At the PBEsol level, a (110) slab of TiRu2Ge (space group Fm-3m, no. 225) (d_slab = 8.5 Å) shows a specific surface energy of 2.49 J m-2.